First-principles data

gas-phase dissociative ionization e⁻ + HCOOMe → CH3OCO + H⁺ + 2 e⁻, parent molecule: methyl formate / ωB97M-V//ωB97X-D3(BJ) / thermochemical onset at 0 K 17.67 eV
gas-phase ion-pair formation e⁻ + ZnMe(iPr) → ZnMe⁻ + iPr⁺ + e⁻ / PBE0-D3(BJ)//ωB97X-D3(BJ) (remark: not checked against measurements) / thermochemical onset at 0 K 9.12 eV
gas-phase dissociative electron attachment e⁻ + CoCl2(SMe2) → CoCl(SMe2) + Cl⁻ / r²SCAN-D4//ωB97X-D3(BJ) (remark: not checked against measurements) / thermochemical onset at 0 K 0.06 eV
the gas-phase dissociative electron attachment e⁻ + BHF2 → BF2 + H⁻ / PBE0-D3(BJ)//ωB97X-D3(BJ) (remark: not checked against measurements) / thermochemical onset at 0 K 3.85 eV
dissociative electron attachment to gas-phase Si(CF₃)Cl₂ forming CF₃⁻ and SiCl₂ / r²SCAN-D4//ωB97X-D3(BJ) (remark: not checked against measurements) / thermochemical onset at 0 K 0.31 eV
gas-phase reaction e + GeF₂Br₂ → GeF₂Br + Br⁺ + 2e / CCSD(T)//ωB97X-D3(BJ) (remark: not checked against measurements) / thermochemical onset at 0 K 15.00 eV
reaction MoF₂Cl₂(g) + e⁻ → MoF₂Cl(g) + Cl⁻(g) / r²SCAN-D4//ωB97X-D3(BJ) (remark: not checked against measurements) / thermochemical onset at 0 K 0.00 eV
gas-phase dissociative ionization e⁻ + GeMe2(CF3) → GeMe(CF3) + CH3⁺ + 2 e⁻ / r²SCAN-D4//ωB97X-D3(BJ) (remark: not checked against measurements) / thermochemical onset at 0 K 12.22 eV
gas-phase dissociative ionization e⁻ + Al(CH2Ph)Cl2 → AlCl2 + CH2Ph⁺ + 2 e⁻ / ωB97M-V//ωB97X-D3(BJ) (remark: not checked against measurements) / thermochemical onset at 0 K 10.26 eV
electron-induced cleavage of a free Mo(C₂H₄)(CO) molecule into neutral Mo(C₂H₄), the CO⁺ fragment ion and 2 outgoing electrons / CCSD(T)//ωB97X-D3(BJ) (remark: not checked against measurements; a ground state's spin is unsure) / thermochemical onset at 0 K 15.12 eV
gas-phase dissociative ionization e⁻ + tBuOH → OtBu⁺ (rearranged) + H + 2 e⁻, parent molecule: tert-butanol / B2GP-PLYP-D3(BJ)//ωB97X-D3(BJ) (remark: this method's mean absolute error is over its lab check's limit) / thermochemical onset at 0 K 10.23 eV
gas-phase dissociative ionization e⁻ + ZrCp(NH2)3 → ZrCp(NH2)2 + NH2⁺ + 2 e⁻ / ωB97M-V//ωB97X-D3(BJ) (remark: not checked against measurements) / thermochemical onset at 0 K 15.13 eV
reaction SrF₂(g) + e⁻ → SrF(g) + F⁻(g) / ωB97M-V//ωB97X-D3(BJ) (remark: not checked against measurements) / thermochemical onset at 0 K 2.60 eV
gas-phase ion-pair formation e⁻ + Me2NNH2 → CH3NNH2⁺ + CH3⁻ + e⁻, parent molecule: 1,1-dimethylhydrazine / B2GP-PLYP-D3(BJ)//ωB97X-D3(BJ) (remark: not checked against measurements) / thermochemical onset at 0 K 9.66 eV
gas-phase dissociative electron attachment e⁻ + AlMe(SMe) → Al(SMe) + CH3⁻ / CCSD(T)//ωB97X-D3(BJ) (remark: not checked against measurements) / thermochemical onset at 0 K 1.64 eV
gas-phase dissociative electron attachment e⁻ + In(NEtMe)3 → In(NEtMe)2⁻ + NEtMe / B2GP-PLYP-D3(BJ)//ωB97X-D3(BJ) (remark: not checked against measurements) / thermochemical onset at 0 K 0.39 eV
dipolar dissociation (DD) channel e⁻ + Mn(OAc)₂ → [OAc]⁻ + [Mn(OAc)]⁺ + e⁻ (gas phase) / r²SCAN-D4//ωB97X-D3(BJ) (remark: not checked against measurements) / thermochemical onset at 0 K 8.70 eV
gas-phase dissociative ionization e⁻ + SiHMeCl → SiMeCl + H⁺ + 2 e⁻ / PBE0-D3(BJ)//ωB97X-D3(BJ) (remark: not checked against measurements) / thermochemical onset at 0 K 16.14 eV
gas-phase dissociative ionization e⁻ + SnH2(OMe2) → SnH(OMe2) + H⁺ + 2 e⁻ / PBE0-D3(BJ)//ωB97X-D3(BJ) (remark: not checked against measurements) / thermochemical onset at 0 K 16.28 eV
gas-phase ion-pair formation e⁻ + NEtMe2 → (CH3)2NCHCH3⁺ + H⁻ + e⁻, parent molecule: ethyldimethylamine / B2GP-PLYP-D3(BJ)//ωB97X-D3(BJ) (remark: not checked against measurements) / thermochemical onset at 0 K 8.33 eV
reaction W(O)H₂(g) + e⁻ → W(O)H(g) + H⁻(g) / B2GP-PLYP-D3(BJ)//ωB97X-D3(BJ) (remark: not checked against measurements) / thermochemical onset at 0 K 2.78 eV
F⁻ + ZrF(NH₂)⁺ ion-pair channel of gas-phase ZrF₂(NH₂) under electron impact / B2GP-PLYP-D3(BJ)//ωB97X-D3(BJ) (remark: not checked against measurements) / thermochemical onset at 0 K 10.16 eV
gas-phase dissociative ionization e⁻ + Mo(EtCp)2H2 → Mo(EtCp)H2 + EtCp⁺ + 2 e⁻ / PBE0-D3(BJ)//ωB97X-D3(BJ) (remark: not checked against measurements; a ground state's spin is unsure) / thermochemical onset at 0 K 12.67 eV
gas-phase dissociative electron attachment e⁻ + MgCl(OEt) → Mg(OEt) + Cl⁻ / PBE0-D3(BJ)//ωB97X-D3(BJ) (remark: not checked against measurements) / thermochemical onset at 0 K 1.13 eV